Simulation summary

- trigonal Ge<sub>2</sub>NiCl<sub>6</sub> [P-3, trigonal]: r2SCAN+SOC net spin moment 0.22 Bohr magnetons per atom
- rhombohedral VCaO<sub>2</sub> [R-3m, rhombohedral]: HSE06 hybrid DFT (remark: not the ground state) net spin moment 0.75 Bohr magnetons per atom
- Cs2MnI5Br [I4mm]: HSE03 net spin moment 0.33 Bohr magnetons per atom
- hexagonal CuNiBa [P-6m2, hexagonal], on the lattice of BaNiZn: r2SCAN meta-GGA net spin moment 0.00 Bohr magnetons per atom